Rb2CdP2O7 (space group P2_1/c) by DFT-r2SCAN → √⟨u_a²⟩ of P at 298 K 0.098 angstrom, root mean square displacement (RMSD) of P along the crystallographic b axis at 298 K 0.109 angstrom, rms displacement of P along c at 298 K 0.109 angstrom, √⟨u_a²⟩ of O at 298 K 0.140 angstrom, root mean square displacement (RMSD) of O along the crystallographic b axis at 298 K 0.146 angstrom, rms displacement of O along c at 298 K 0.130 angstrom
Cu2CdGeSeS3 (space group Cm) by DFT-r2SCAN → √⟨u_a²⟩ of Ge at 298 K 0.089 angstrom, root mean square displacement (RMSD) of Ge along the crystallographic b axis at 298 K 0.091 angstrom, rms displacement of Ge along c at 298 K 0.087 angstrom, √⟨u_a²⟩ of Se at 298 K 0.096 angstrom, root mean square displacement (RMSD) of Se along the crystallographic b axis at 298 K 0.104 angstrom, rms displacement of Se along c at 298 K 0.106 angstrom